Simulation summary

Within collision-limit rate theory on ωB97M-V//ωB97X-D3(BJ), the insertion HfF4(g) + GeH2(g) → Hf(GeH2F)F3(g) (remark: this method missed its lab check on rates; no saddle was found, and the real rate may be far lower; may be far slower at low pressure; the bond is only partly broken in the product) is found to have a log10 P_rxn per collision (upper limit, 400 °C, high-P limit) of -0.1.
An In atom (neighbours O at 2.07, 2.11, 2.22 and 2.32 Å; H at 1.97 Å; nearest metal In at 3.33 Å; 1.97 Å from the defect) at an O vacancy holding one H (charge -1; as H on metal; the missing O was bonded to 4 In; nearest metals In at 2.0 Å, In at 2.3 Å, In at 2.3 Å, In at 2.3 Å and In at 3.6 Å) in a-In-Ga-O (cation ratio In:Ga = 3:1) was studied in r2SCAN (remark: such values missed their lab check, which had only other elements; a learned potential made the glass; it may ionize in a larger cell; metals trap two of the electrons, and in HSE06 such forms are almost never as stable as charge +1), where its C_Q(¹¹⁵In) equals 235 MHz and its EFG asymmetry parameter η equals 0.82.
Within DD-PBE0 on HSE06 geometries, a substitutional Al impurity next to a substitutional N impurity in Ge (at the measured lattice, charge -1, spin 1/2, about Cs symmetry, nucleus: Ge with 4 Ge at 2.45 Å, 4.05 Å from the atom with the most spin, mean of 2 alike) (remark: this charge is never the stable one; the isotropic part lacks core polarization) is found to have an isotropic component of the germanium-73 hyperfine tensor of -13.2 MHz and a ⁷³Ge anisotropic hf coupling A_aniso (A∥ = A_iso + 2A_aniso) of -1.78 MHz.
A Ga atom (bonded to 4 O; 3.58 Å from the defect) at an O vacancy holding one H (charge -1; as H on metal; the missing O was bonded to 3 Ga and 1 Zn; nearest metals Ga at 1.6 Å, Ga at 1.7 Å, Ga at 2.3 Å, Zn at 2.6 Å and Ga at 3.4 Å) in amorphous Ga-Zn oxide (Ga:Zn = 5:1) was studied in HSE06 on r2SCAN geometries (remark: such values missed their lab check; a learned potential made the glass; metals trap two of the electrons), where its C_Q (e²qQ/h) of ⁷¹Ga equals 21.5 MHz.
Within harmonic transition-state theory on optB88-vdW//rev-vdW-DF2, the reaction Ir(CH2CHCHCH2)(Cp)* → Ir(CH2CHCHCH2)* + (Cp)* on Ir(111) precovered with 1.9 (Cp) per nm² (periodic surface cell of 1.61 square nanometres) (remark: the same calculation in rev-vdW-DF2 missed its lab check on clean surfaces' barriers; the layer has a lower arrangement that the search missed; DFT didn't follow the whole path; may be too fast, as any rise to the separated fragments isn't counted) is found to have a log10 of the forward rate coefficient in s⁻¹ at 200 °C of 2.8, a log10 of the forward rate coefficient in s⁻¹ at 300 °C of 4.7 and a log10 of the forward rate coefficient in s⁻¹ at 400 °C of 6.0.
Within ωB97X-D3(BJ), the gas-phase oxidative addition RuH2(PF3)3 + SiH2Cl2 → RuH2(SiH2Cl)Cl(PF3)3 is found to have a Hirshfeld atomic charge on ruthenium in reactant 1 of 0.06 e, a r(Si-Cl) for the reacting bond of reactant 2 of 2.04 angstrom, a Mayer bond order of the reacting Si-Cl bond in the second reactant of 1.18 and a Hirshfeld charge at the Si center of the second reactant of 0.35 e.
Within ωB97M-V/SMD//B3LYP-D4, the first intermediate in the aqueous cleavage of the Ge-Ge bond of Ge(GeH3)(OH)2-GeH3 (a cluster model of germanium) by HF (6 further explicit waters, etchant at 1 mol/L, associative path; at this point: adduct) is found to have a WBI(Ge–Ge_leaving) of 0.93, a central Ge atomic charge (IAO) of 0.94 e, a partial charge on the leaving germanium from intrinsic atomic orbital analysis of 0.26 e and a WBI(Ge–F, new bond) of 0.28.
the gas-phase protolysis Sc(Me-amd)3 + N2H4 → Sc(Me-amd)2(NH2NH) + HMe-amd (HMe-amd: N,N'-dimethylacetamidine, Me-amd: N,N'-dimethylacetamidinate) was studied in ωB97M-V//ωB97X-D3(BJ) (remark: this method missed its lab check on transition metals' reaction enthalpies), where its reaction enthalpy ΔHr (298 K) equals 55.1 kJ/mol, its reaction Gibbs energy ΔrG at 100 °C and 1 bar equals 38.2 kJ/mol, its reaction Gibbs energy ΔrG at 200 °C and 1 bar equals 32.7 kJ/mol, its reaction Gibbs energy ΔrG at 300 °C and 1 bar equals 26.9 kJ/mol and its reaction Gibbs energy ΔrG at 400 °C and 1 bar equals 21.0 kJ/mol.